## Y$_2$Co$_{12}$P$_7$ in P-6, sulfur substituting for phosphorus (site 1 of 3), 1 in every 14 substituted
LDA results
remark: doubtful: the cells may differ in a second way, such as a distortion that only some of them made, so their differences needn't come from the stated change
density of states within about 0.4 eV of the Fermi energy: 0.790 states/eV per atom
degree of spin polarisation around E$_F$: -6.68 %
total magnetization of the cell: 8.351 Bohr magnetons
maximum local spin moment: 0.621 Bohr magnetons

## Ti4MoAl3 in P4/mmm, neutral Ti vacancy, 32-atom cell
SOGGA results
density of states within about 0.4 eV of the Fermi energy: 0.698 states/eV per atom

## Pt8Ag in P-31m, (10-10) surface, 8.3 Å film
rMS-RPBEl results
density of states within about 0.2 eV of the Fermi energy: 1.706 states/eV per atom

## Ga7AlP8 in Cm, B substituting for Ga (site 2 of 7), 7.14% B
HSE06 results
length of lattice vector a: 12.85 Å
length of lattice vector b: 3.813 Å
length of lattice vector c: 13.20 Å
average distance from the dopant site to its 4 nearest neighbors: 2.095 Å
relative change in volume per atom: -3.405 %

## Y$_2$Pd$_5$Si$_2$ in P4/mmm, neutral silicon monovacancy, 36-atom supercell
r2SCAN results
average outward displacement of the defect's nearest neighbors: -0.063 Å
largest displacement magnitude among host-lattice atoms: 0.088 Å

## Ag1 N1 Ti2 Zr1 in P4/mmm, No. 123
PBEsol+DMFT results
largest lasting magnetic moment of any d shell in the paramagnetic regime: 0.281 Bohr magnetons
largest unscreened (instantaneous) d-shell local moment: 1.612 Bohr magnetons

## MoPd$_8$ in I4/mmm
PBEsol results
remark: without LO-TO splitting
highest optical phonon frequency at Γ: 219 cm^-1

## chalcopyrite CuGaTe$_2$
r2SCAN results
computed widest band gap in the vicinity of the Fermi level: 0.729 eV
computed occupied-unoccupied gap: 0.729 eV
measured: band gap = 1.23 eV (chalcopyrite)